Simulation summary

Task: estimate the PET-OMat-S (machine-learned potential) result for CaScCuSe3 (space group P21/m).
Answer: cell volume per atom 22.4 A^3/atom

Q: What does DFT-HSE06 give for CaCdSi2O6 (space group P4/mmm) (m/n superlattice, m = 1, n = 1)?
A: The cell volume per atom is 9.1 A^3/atom.